First-principles data

At the ωB97X-D3(BJ) level, the gas-phase formation of MoHF₅ and SiF(CH₃)₃ from MoF₆ and SiH(CH₃)₃ via ligand exchange shows a first reactant's reacting Mo–F bond length of 1.82 Å, a first-reactant Mayer bond order for the Mo–F bond that undergoes reaction of 0.97, a Hirshfeld atomic charge on molybdenum in reactant 1 of 1.15 e, a R_Si–H (reacting bond in reactant 2) of 1.49 Å, a Mayer bond order of the reacting Si-H bond in the second reactant of 0.94 and a Hirshfeld charge of the silicon atom in the second reactant of 0.36 e.
At the ωB97X-D3(BJ) level, the bimolecular gas-phase insertion step SiH₂ + MoOF₄ → MoO(SiH₂F)F₃ shows a first reactant's reacting Mo–F bond length of 1.84 Å, a first-reactant Mayer bond order for the Mo–F bond that undergoes reaction of 0.90 and a Hirshfeld atomic charge on molybdenum in reactant 1 of 1.13 e.
At the ωB97X-D3(BJ) level, the transition state of the gas-phase ligand exchange MoF6 + BH3 → MoHF5 + BH2F (singlet path) shows an interatomic distance R(Mo-F) of the cleaving bond of 1.89 Å, a bond order (Mayer) of the Mo–F bond undergoing cleavage of 0.69, an interatomic distance R(B-H) of the cleaving bond of 1.21 Å, a bond order (Mayer) of the B–H bond undergoing cleavage of 0.87, a length of the developing molybdenum–hydrogen bond of 2.70 Å and a Mo–H Mayer bond order (forming bond) of 0.12.
At the ωB97X-D3(BJ) level, gaseous MoF2Cl⁻ (quintet, anion of: chlorodifluoromolybdenum) shows a distance from central Mo to ligand F of 1.978 Å, a distance between Mo and Cl of 2.409 Å, a min ∠Cl-Mo-F of 135 deg, a widest angle at molybdenum between Mo–Cl and Mo–F bonds of 136 deg and a ∠F–Mo–F of 89 deg.
At the ωB97X-D3(BJ) level, the first-order saddle point on the gas-phase ligand-exchange pathway from MoF₆ + Al(CH₃)₂Cl to MoClF₅ + Al(CH₃)₂F (step 2 of the 2-step singlet mechanism) shows a Mo–F separation for the bond that undergoes scission in the reaction of 3.07 Å, a Mayer bond order (MBO) of the Mo–F bond cleaved during the reaction of 0.09, an Al–Cl separation for the bond that undergoes scission in the reaction of 2.55 Å, a Mayer bond order (MBO) of the Al–Cl bond cleaved during the reaction of 0.27, a Mo-Cl bond distance (bond that forms during the reaction) of 2.36 Å and a molybdenum-chlorine bond order from Mayer analysis for the bond that the reaction forms of 0.91.
At the ωB97X-D3(BJ) level, the gas-phase reaction MoF6 + cyclo[NHSiH2NHSiH2] → Mo(NHSiH2NHSiH2F)F5 (second reactant: a molecular model of a silazane ring of two Si; surface modeled: silicon nitride) shows a Mo···F distance for the cleaved bond in the product of 5.99 Å, a Mayer bond index for the cleaved Mo-F bond in the product of 0.00, an interatomic distance R(Mo-N) of the newly created bond in the product of 1.89 Å, a BO_Mayer(Mo–N) of the new bond in the product of 1.32, an interatomic distance R(Si-F) of the newly created bond in the product of 1.60 Å and a BO_Mayer(Si–F) of the new bond in the product of 1.10.
At the ωB97X-D3(BJ) level, the gas-phase protolysis MoO2F2 + HI → MoO2FI + HF shows a first reactant's reacting Mo–F bond length of 1.84 Å, a first-reactant Mayer bond order for the Mo–F bond that undergoes reaction of 0.82, a Hirshfeld atomic charge on molybdenum in reactant 1 of 1.10 e, a R_H–I (reacting bond in reactant 2) of 1.61 Å and a Mayer bond order of the reacting H-I bond in the second reactant of 0.99.
According to ωB97X-D3(BJ), the entrance complex for the MoF₄ + HF abstraction channel of the gas-phase H + MoF₅ reaction (triplet state) has a Mo–F separation for the bond that undergoes scission in the reaction of 1.87 Å, a Mayer bond order (MBO) of the Mo–F bond cleaved during the reaction of 0.89, a H-F bond distance (bond that forms during the reaction) of 3.58 Å and a hydrogen-fluorine bond order from Mayer analysis for the bond that the reaction forms of 0.00.
According to ωB97X-D3(BJ), the bimolecular gas-phase insertion step SiCl₂ + MoO₂F₂ → MoO₂(SiCl₂F)F has a first reactant's reacting Mo–F bond length of 1.84 Å, a first-reactant Mayer bond order for the Mo–F bond that undergoes reaction of 0.82 and a Hirshfeld atomic charge on molybdenum in reactant 1 of 1.10 e.
At the ωB97X-D3(BJ) level, the gas-phase ligand exchange MoOF4 + AlCl3 → MoOClF3 + AlCl2F shows a first reactant's reacting Mo–F bond length of 1.84 Å, a first-reactant Mayer bond order for the Mo–F bond that undergoes reaction of 0.90, a Hirshfeld atomic charge on molybdenum in reactant 1 of 1.13 e, a R_Al–Cl (reacting bond in reactant 2) of 2.07 Å, a Mayer bond order of the reacting Al-Cl bond in the second reactant of 1.27 and a Hirshfeld charge of the aluminum atom in the second reactant of 0.54 e.
At the ωB97X-D3(BJ) level, the entrance complex for the MoOF₃ + SiH₃F abstraction channel of the gas-phase MoOF₄ + SiH₃ reaction (doublet spin state) shows a Mo–F separation for the bond that undergoes scission in the reaction of 1.85 Å, a Mayer bond order (MBO) of the Mo–F bond cleaved during the reaction of 0.90, a Si-F bond distance (bond that forms during the reaction) of 3.20 Å and a silicon-fluorine bond order from Mayer analysis for the bond that the reaction forms of 0.00.
At the ωB97X-D3(BJ) level, the product-complex minimum on the gas-phase potential energy surface for MoOF₄ + Si(CH₃)(OSiH₃)₃ → MoO(CH₃)F₃ + SiF(OSiH₃)₃ (singlet; second reactant: a molecular model of a methyl; surface modeled: a low-k organosilicate) shows a Mo–F separation for the bond that undergoes scission in the reaction of 2.61 Å, a Mayer bond order (MBO) of the Mo–F bond cleaved during the reaction of 0.12, a Si–C separation for the bond that undergoes scission in the reaction of 4.53 Å, a Mayer bond order (MBO) of the Si–C bond cleaved during the reaction of 0.00, a Mo-C bond distance (bond that forms during the reaction) of 2.12 Å and a molybdenum-carbon bond order from Mayer analysis for the bond that the reaction forms of 1.11.
According to ωB97X-D3(BJ), the gas-phase reaction MoOF4 + Si(NH2)3 → MoOF3 + SiF(NH2)3 (second reactant: a molecular model of a K centre, which is a threefold Si with an unpaired electron; surface modeled: silicon nitride) has a first reactant's reacting Mo–F bond length of 1.84 Å, a first-reactant Mayer bond order for the Mo–F bond that undergoes reaction of 0.90 and a Hirshfeld atomic charge on molybdenum in reactant 1 of 1.13 e.
According to ωB97X-D3(BJ), the gas-phase abstraction MoO2F2 + H → MoO2F + HF has a first reactant's reacting Mo–F bond length of 1.84 Å, a first-reactant Mayer bond order for the Mo–F bond that undergoes reaction of 0.82 and a Hirshfeld atomic charge on molybdenum in reactant 1 of 1.10 e.
According to ωB97X-D3(BJ), the gas-phase reaction MoOF4 + Si(OCH3)(OSiH3)3 → MoO(OSi(OSiH3)3)F3 + CH3F (second reactant: a molecular model of a methoxy group; surface modeled: silica) has a first reactant's reacting Mo–F bond length of 1.84 Å, a first-reactant Mayer bond order for the Mo–F bond that undergoes reaction of 0.90, a Hirshfeld atomic charge on molybdenum in reactant 1 of 1.13 e, a R_C–O (reacting bond in reactant 2) of 1.42 Å, a Mayer bond order of the reacting C-O bond in the second reactant of 0.87 and a Hirshfeld charge of the carbon atom in the second reactant of -0.02 e.
According to ωB97X-D3(BJ), an intermediate of the gas-phase ligand exchange MoO2F2 + BH3 → MoH(O)2F + BH2F (singlet, with both the old and the new bonds) has a Mo–F separation for the bond that undergoes scission in the reaction of 2.09 Å, a Mayer bond order (MBO) of the Mo–F bond cleaved during the reaction of 0.32, a B–H separation for the bond that undergoes scission in the reaction of 1.33 Å, a Mayer bond order (MBO) of the B–H bond cleaved during the reaction of 0.53, a Mo-H bond distance (bond that forms during the reaction) of 1.86 Å and a molybdenum-hydrogen bond order from Mayer analysis for the bond that the reaction forms of 0.40.